Calculated properties

With PBE, we obtain for CaFCl [P4/nmm] (constrained to the SrFCl lattice) a mean NN distance of 2.685 Å and an average distance from the Ca site to its 4 nearest neighbors of 2.446 Å.
Calculations on HfSiO4 [P-6m2] (under biaxial strain of -4.5% in the (0001) plane, other dimensions fixed) with PBEsol yield a mean NN distance of 1.649 Å, a distance from hafnium to the closest atom in its first coordination shell of 1.862 Å and a distance from Hf to its farthest first-shell neighbor of 1.885 Å.
Calculations on a two-dimensional structure of WMoS4 (εyy = +1.5%, other strain components zero, y in-plane and ⊥ shortest lattice vector) with PBEsol yield a mean NN distance of 2.397 Å, a height difference Δz between the highest and lowest atoms of 3.109 Å, a distance from tungsten to the closest atom in its first coordination shell of 2.399 Å and a distance from W to its farthest first-shell neighbor of 2.402 Å.
With PBE, we obtain for SnPbSi [Pm] (constrained to the SnGeSi lattice) a mean NN distance of 2.791 Å and an average distance from the Pb site to its 4 nearest neighbors of 3.174 Å.
With PBE, we obtain for Ti3Co3GeSi2 [P-62m] (+2% uniaxial strain along [1-100], other dimensions held) a mean NN distance of 2.429 Å, a distance from germanium to the closest atom in its first coordination shell of 2.421 Å and a distance from Ge to its farthest first-shell neighbor of 2.696 Å.
Calculations on InAlN2 [P3m1] (constrained to the GaAlN2 lattice) with PBE yield a mean NN distance of 1.875 Å and an average distance from the In site to its 4 nearest neighbors of 2.025 Å.
With PBE, we obtain for InGaO3 [R-3] (+3.38% shear strain between [1-100] and [11-20]) a mean NN distance of 2.004 Å, a distance from gallium to the closest atom in its first coordination shell of 1.964 Å and a distance from Ga to its farthest first-shell neighbor of 2.110 Å.
Calculations on ZrCr2N3 [P-3m1] (on the lattice of ZrTi2N3) with PBEsol yield a mean NN distance of 2.117 Å and an average distance from the Cr site to its 6 nearest neighbors of 2.116 Å.
Calculations on HfTiN2 [P4/mmm] (+3% shear deformation between [110] and [001]) with PBE yield a mean NN distance of 2.133 Å, a distance from nitrogen to the closest atom in its first coordination shell of 2.040 Å and a distance from N to its farthest first-shell neighbor of 2.342 Å.
With rev-vdW-DF2, we obtain for ScGe2SbTe5 [P3m1] (+1% biaxial strain in the (0001) plane, other dimensions held) a mean NN distance of 2.945 Å, a distance from germanium to the closest atom in its first coordination shell of 2.922 Å and a distance from Ge to its farthest first-shell neighbor of 3.119 Å.
With PBE, we obtain for GeSi5N8 [Pm] (under biaxial strain of +1.5% in the (001) plane, other dimensions fixed) a mean NN distance of 1.763 Å, a distance from silicon to the closest atom in its first coordination shell of 1.735 Å and a distance from Si to its farthest first-shell neighbor of 1.788 Å.
Calculations on M'-GdTaO4 (under biaxial strain of +4.5% in the (100) plane, other dimensions fixed) with PBEsol yield a mean NN distance of 2.015 Å, a distance from oxygen to the closest atom in its first coordination shell of 1.894 Å and a distance from O to its farthest first-shell neighbor of 2.036 Å.
Calculations on ScAlN2 [P4/mmm] (+2% uniaxial strain along [100], other dimensions held) with PBEsol yield a mean NN distance of 2.155 Å, a distance from aluminum to the closest atom in its first coordination shell of 2.155 Å and a distance from Al to its farthest first-shell neighbor of 2.168 Å.
Calculations on Sr3ZrHf2O9 [P4/mmm] (under biaxial strain of -2.25% in the (110) plane, other dimensions fixed) with r²SCAN yield a mean NN distance of 2.188 Å, a distance from strontium to the closest atom in its first coordination shell of 2.848 Å and a distance from Sr to its farthest first-shell neighbor of 2.913 Å.
Calculations on Ta4CrC5 [R-3m] (under biaxial strain of -1.5% in the (10-10) plane, other dimensions fixed) with PBEsol yield a mean NN distance of 2.147 Å, a distance from carbon to the closest atom in its first coordination shell of 2.070 Å and a distance from C to its farthest first-shell neighbor of 2.223 Å.
With PBEsol, we obtain for a sheet of AlCoP2S6 a mean NN distance of 2.127 Å, a height difference Δz between the highest and lowest atoms of 3.016 Å, a length of lattice vector a of 5.784 Å and an average distance from the Co site to its 6 nearest neighbors of 2.406 Å.